DFT results

FeGa2Al6, (10-10) film, about 12 Å thick (on the ordered crystal's own axes), with Zr for the outermost Al
functional: PBEsol+DMFT
largest local d moment surviving at long times in the paramagnet: 0.591 μ_B
largest instantaneous d-shell magnetic moment: 1.737 μ_B
effective mass enhancement: 1.387

Nb2GaC (R3m), V_C^× center, periodic cell with 28 atoms
functional: r2SCAN meta-GGA
mean density of states in a window of roughly ±0.4 eV centred on E_F: 0.417 states/eV per atom

MgSnZn2O4(010) (Cm), 6.7 Å thick film
functional: HSE12
electron affinity χ: 1.81 eV

Ag2HgSiSeTe3(010) (Cm), 4.4 Å thick film
functional: HISS
remark: doubtful: it includes the strain energy of another functional's geometry
surface formation energy: 0.25 J m⁻²

PtNi2(100) (C2/m), 11.6 Å thick film
functional: HSE06 hybrid DFT
remark: doubtful: the cells may be in different spin or electronic states, so their differences needn't come from the stated change
net magnetization: 0.83 Bohr magnetons per atom

beta-BeO, Ru_Be center, site fraction 1/16
functional: WC
total spin magnetic moment of the cell: 2 μ_B
max. atomic spin moment m_s: 1.405 μ_B

Ti7VSi8 (Pmmm), Hf_Ti center (site 5 of 5), with 7.14% hafnium
functional: HSE06 hybrid DFT
mean density of states in a window of roughly ±0.4 eV centred on E_F: 0.440 states/eV per atom

ordered Cs0.5Rb0.5CaBi (P4mm), V_Rb^× center, periodic cell with 24 atoms
functional: HSE06 hybrid DFT
theoretical largest energy gap near the Fermi level: 1.069 eV
total spin magnetic moment of the cell: 1 μ_B
max. atomic spin moment m_s: 0.391 μ_B

Co2Al2Ge (P-3m1)
functional: HSE12s
mean density of states in a window of roughly ±0.4 eV centred on E_F: 0.457 states/eV per atom

Ta2Nb4C3N3 (P-3m1), C_i^× center, periodic cell with 48 atoms
functional: DFT (PBEsol)
mean density of states in a window of roughly ±0.4 eV centred on E_F: 0.329 states/eV per atom

Na2ScSbSe4 (P2/m), Ge substituting for Sb, 1 in 4
functional: r2SCAN+D3(BJ)
remark: doubtful: it includes the strain energy of another functional's geometry
ΔE_sub: 0.54 eV

Ta2Ru (Cmcm), Ta_Ru^× center, periodic cell with 36 atoms
functional: r2SCAN meta-GGA
mean outward relaxation of the nearest neighbours around the defect: 0.015 Å
largest displacement of a host atom: 0.040 Å